DFT results

Task: estimate the HSE06 result for the (111) Ba2CuTeO6 surface [P-1] (Ba termination above O, from the bulk band edges).
Answer: EA 1.95 eV